Computed values

Q: What does mBJ give for a neutral nitrogen vacancy (site 4 of 4) in SiGe₃N₄O₂ in #1 (supercell of 30 atoms)?
A: The calculated HOMO-LUMO gap is 1.656 eV.

Task: estimate the GGA-PBEsol result for neutral vanadium on the titanium site in TaTiVO₆ in #102 (supercell of 36 atoms).
Answer: calculated HOMO-LUMO gap 0.000 eV

Task: estimate the HSE06 hybrid DFT result for neutral gallium on the arsenic site (site 4 of 4) in ordered Ga₀.₂₅Al₀.₇₅As in #156 (supercell of 32 atoms).
Answer: calculated HOMO-LUMO gap 0.000 eV

Task: estimate the HSE06 hybrid DFT result for sodium hexafluorovanadate(III) in #14.
Answer: calculated HOMO-LUMO gap 3.714 eV and highest spin moment of any atom 1.865 Bohr magnetons

Q: What does TM give for a neutral Sb vacancy (site 7 of 7) in InGa5AlSb7 in Cm (42-atom cell)?
A: The calculated HOMO-LUMO gap is 0.000 eV.

Q: What does HSE06 hybrid DFT give for ordered NbAs₀.₂₅P₀.₇₅ in #7 (remark: doubtful)?
A: The calculated HOMO-LUMO gap is 0.290 eV.

Task: estimate the rev-vdW-DF2 result for an indium-for-mercury substitution (site 2 of 4) in Hg₄Cd₂MgTe₇ in #1 (1 of 8 replaced).
Answer: calculated HOMO-LUMO gap 0.000 eV

Task: estimate the HSE06 hybrid DFT result for neutral germanium on the silicon site (site 3 of 6) in Si₈CGe₇ in #8 (supercell of 32 atoms).
Answer: calculated HOMO-LUMO gap 0.109 eV